DFT results

We ran r²SCAN on PbSn2Se3 (No. 164) and found that its a is 4.294 Å, its unit-cell edge length c is 10.53 Å, its ρ is 6.732 g cm⁻³ and its average nearest-neighbor distance is 3.026 Å. We ran r²SCAN on MnFe8Pt2Pd (Amm2) (remark: not the ground state) and found that its a is 3.959 Å, its lattice parameter b is 5.201 Å, its unit-cell edge length c is 15.52 Å, its ρ is 10.37 g cm⁻³, its average nearest-neighbor distance is 2.558 Å and its distance from iron to the closest atom in its first coordination shell is 2.542 Å. When a two-dimensional crystal of zinc(II) iodide (ZnI2) is calculated with GGA-PBEsol, the a is 3.998 Å, the average nearest-neighbor distance is 2.815 Å and the geometric thickness (center to center of the outermost atoms) is 3.223 Å. When TiZnGa (P63/mmc) is calculated with r²SCAN, the a is 4.203 Å, the unit-cell edge length c is 5.906 Å, the ρ is 6.726 g cm⁻³ and the average nearest-neighbor distance is 2.564 Å. When La4SeS3O4 (No. 8) (6 GPa) is calculated with r²SCAN, the a is 5.881 Å, the lattice parameter b is 13.02 Å, the unit-cell edge length c is 5.877 Å, the ρ is 5.866 g cm⁻³, the average nearest-neighbor distance is 2.284 Å and the distance from selenium to the closest atom in its first coordination shell is 2.210 Å. When Hf3TaSe8 (No. 164) is calculated with r²SCAN+rVV10, the a is 3.689 Å, the unit-cell edge length c is 24.88 Å, the ρ is 7.634 g cm⁻³ and the average nearest-neighbor distance is 2.648 Å. When PdNi3B2 (No. 42) (uniaxial strain ε = +1% along [100]) is calculated with r²SCAN, the a is 4.435 Å, the lattice parameter b is 7.198 Å, the unit-cell edge length c is 7.096 Å, the ρ is 8.918 g cm⁻³, the average nearest-neighbor distance is 2.143 Å and the distance from nickel to the closest atom in its first coordination shell is 2.121 Å. We ran r²SCAN+D3(BJ) on Hf4S2Se5Te (No. 156) and found that its a is 3.735 Å, its unit-cell edge length c is 24.87 Å, its ρ is 7.189 g cm⁻³ and its average nearest-neighbor distance is 2.637 Å. When B2Al5P7 (No. 160) (2 GPa) is calculated with r²SCAN, the a is 3.661 Å, the unit-cell edge length c is 63.93 Å, the ρ is 2.506 g cm⁻³, the average nearest-neighbor distance is 2.186 Å, the distance from phosphorus to the closest atom in its first coordination shell is 1.964 Å and the maximum distance from P to its first-shell neighbors is 2.352 Å. When Hf3SSeTe4 (No. 156) (biaxially strained by -0.8% in the (0001) plane) is calculated with r²SCAN+D3(BJ), the a is 3.838 Å, the unit-cell edge length c is 19.75 Å, the ρ is 7.628 g cm⁻³, the average nearest-neighbor distance is 2.749 Å, the distance from hafnium to the closest atom in its first coordination shell is 2.549 Å and the maximum distance from Hf to its first-shell neighbors is 2.875 Å. When CoNi3Ge2 (No. 99) is calculated with r²SCAN, the a is 3.451 Å, the unit-cell edge length c is 6.013 Å, the ρ is 8.818 g cm⁻³, the average nearest-neighbor distance is 2.311 Å, the distance from cobalt to the closest atom in its first coordination shell is 2.282 Å and the maximum distance from Co to its first-shell neighbors is 2.735 Å. When Sn2HfF8 (No. 12) (biaxially strained by +0.75% in the (001) plane) is calculated with rev-vdW-DF2, the a is 10.30 Å, the lattice parameter b is 7.679 Å, the unit-cell edge length c is 5.010 Å, the ρ is 5.016 g cm⁻³, the average nearest-neighbor distance is 2.071 Å and the distance from hafnium to the closest atom in its first coordination shell is 1.995 Å. When Ir3Co (No. 139) (uniaxial strain ε = +1% along [001]) is calculated with GGA-PBEsol, the a is 3.736 Å, the unit-cell edge length c is 7.592 Å, the ρ is 19.92 g cm⁻³, the average nearest-neighbor distance is 2.642 Å, the distance from cobalt to the closest atom in its first coordination shell is 2.642 Å and the maximum distance from Co to its first-shell neighbors is 2.663 Å. When EuSrTi2O6 (No. 121) (biaxially strained by +0.75% in the (001) plane) is calculated with GGA-PBEsol, the a is 5.497 Å, the unit-cell edge length c is 7.801 Å, the ρ is 6.076 g cm⁻³, the average nearest-neighbor distance is 2.077 Å, the distance from europium to the closest atom in its first coordination shell is 2.520 Å and the maximum distance from Eu to its first-shell neighbors is 2.999 Å. When Ni4Co2AuIn3 (No. 6) (biaxially strained by +1.5% in the (001) plane) is calculated with GGA-PBEsol, the a is 5.207 Å, the lattice parameter b is 4.080 Å, the unit-cell edge length c is 7.170 Å, the ρ is 9.764 g cm⁻³, the average nearest-neighbor distance is 2.455 Å and the distance from cobalt to the closest atom in its first coordination shell is 2.327 Å. We ran GGA-PBEsol on Ta3VMn4Co8 (No. 221) (biaxially strained by +0.5% in the (111) plane) and found that its a is 5.838 Å, its ρ is 10.73 g cm⁻³, its average nearest-neighbor distance is 2.494 Å, its distance from cobalt to the closest atom in its first coordination shell is 2.463 Å, its maximum distance from Co to its first-shell neighbors is 2.982 Å and its relative change in the (111) interplanar spacing is -0.368 %. We ran r²SCAN on Y2Ni3ZnGe4 (P-4m2) and found that its a is 4.059 Å, its unit-cell edge length c is 9.850 Å, its ρ is 7.265 g cm⁻³, its average nearest-neighbor distance is 2.508 Å, its distance from germanium to the closest atom in its first coordination shell is 2.319 Å and its maximum distance from Ge to its first-shell neighbors is 2.475 Å. We ran HSE06 on chalcopyrite zinc silicon diphosphide (No. 122) (biaxially strained by -1.6% in the (001) plane) and found that its a is 5.317 Å, its unit-cell edge length c is 10.62 Å, its ρ is 3.439 g cm⁻³, its average nearest-neighbor distance is 2.274 Å, its distance from phosphorus to the closest atom in its first coordination shell is 2.246 Å and its maximum distance from P to its first-shell neighbors is 2.359 Å. Experimentally, unstrained ZnSiP2 (chalcopyrite, I-42d) has a = 5.399 Å (298 K) and a density of 3.393 g/cm³ (single crystal, 298 K, X-ray density). We ran HSE06 on Cd5HgS3Te3 (No. 8) (biaxially strained by +1.6% in the (001) plane) and found that its a is 16.56 Å, its lattice parameter b is 4.484 Å, its unit-cell edge length c is 10.30 Å, its ρ is 5.608 g cm⁻³, its average nearest-neighbor distance is 2.641 Å and its distance from mercury to the closest atom in its first coordination shell is 2.642 Å. When TiAu4 (Pnma) (+1.5% biaxial strain in the (001) plane) is calculated with r²SCAN, the a is 5.056 Å, the lattice parameter b is 4.888 Å, the unit-cell edge length c is 14.00 Å, the ρ is 16.05 g cm⁻³, the average nearest-neighbor distance is 2.762 Å and the distance from gold to the closest atom in its first coordination shell is 2.745 Å. When sodium lanthanum titanate (NaLaTi2O6) (No. 123) (uniaxial strain ε = +0.8% along [110]) is calculated with r²SCAN, the a is 3.878 Å, the unit-cell edge length c is 7.809 Å, the ρ is 5.000 g cm⁻³, the average nearest-neighbor distance is 2.085 Å, the distance from lanthanum to the closest atom in its first coordination shell is 2.663 Å and the maximum distance from La to its first-shell neighbors is 2.756 Å. When americium (Am) (No. 139) is calculated with GGA-PBEsol, the a is 3.387 Å and the ρ is 17.43 g cm⁻³. Experimentally, Am (α, P63/mmc) has a density of 13.67 g/cm³ (293 K). We ran GGA-PBEsol on MnFe3 (No. 166) (uniaxial strain ε = +1.2% along [0001]) and found that its a is 7.862 Å, its unit-cell edge length c is 2.418 Å, its ρ is 8.563 g cm⁻³, its average nearest-neighbor distance is 2.408 Å, its distance from iron to the closest atom in its first coordination shell is 2.408 Å and its maximum distance from Fe to its first-shell neighbors is 2.418 Å. When CsCoCrO4 (No. 59) is calculated with PBE+U, the a is 5.816 Å, the lattice parameter b is 14.03 Å and the unit-cell edge length c is 5.009 Å. When C5H12N2S (No. 14) is calculated with r²SCAN+D3(BJ), the a is 8.873 Å, the lattice parameter b is 9.731 Å, the ρ is 1.254 g cm⁻³, the average nearest-neighbor distance is 1.120 Å, the conventional unit cell angle β is 94.96 degrees and the distance from nitrogen to the closest atom in its first coordination shell is 1.021 Å. When CrNi3 (No. 47) is calculated with GGA-PBEsol, the a is 2.444 Å, the lattice parameter b is 3.514 Å, the unit-cell edge length c is 4.876 Å, the ρ is 9.044 g cm⁻³ and the average nearest-neighbor distance is 2.428 Å. When LaPtPb2Si (No. 107) (uniaxial strain ε = -2.4% along [110]) is calculated with r²SCAN, the a is 4.746 Å, the unit-cell edge length c is 10.91 Å, the ρ is 10.50 g cm⁻³, the average nearest-neighbor distance is 2.711 Å, the distance from lead to the closest atom in its first coordination shell is 2.798 Å and the maximum distance from Pb to its first-shell neighbors is 2.921 Å. We ran HSE06+D3 on XeF3 (P21/c) and found that its a is 6.724 Å, its lattice parameter b is 7.418 Å, its unit-cell edge length c is 6.388 Å, its ρ is 3.928 g cm⁻³, its average nearest-neighbor distance is 1.967 Å and its conventional unit cell angle β is 92.31 degrees. We ran r²SCAN on Sn (Pm-3n) and found that its a is 6.061 Å, its ρ is 7.083 g cm⁻³ and its average nearest-neighbor distance is 3.120 Å. In experiments on Sn (white, I41/amd), the density is 7298 kg/m³ (293 K). We ran r²SCAN on LaCrCl2F4 (No. 139) (↑↓↑↓ spin stacking of (001) planes) and found that its a is 5.960 Å, its unit-cell edge length c is 10.34 Å, its ρ is 3.055 g cm⁻³ and its average nearest-neighbor distance is 2.067 Å. We ran r²SCAN on Ta12RhAuSb2 (No. 25) (biaxially strained by +0.8% in the (001) plane) and found that its a is 5.268 Å, its lattice parameter b is 5.269 Å, its unit-cell edge length c is 10.40 Å, its ρ is 15.61 g cm⁻³, its average nearest-neighbor distance is 2.672 Å and its distance from tantalum to the closest atom in its first coordination shell is 2.492 Å. We ran r²SCAN on TaNb2CrN4 (No. 160) and found that its a is 3.080 Å, its unit-cell edge length c is 30.19 Å, its ρ is 9.537 g cm⁻³ and its average nearest-neighbor distance is 2.151 Å.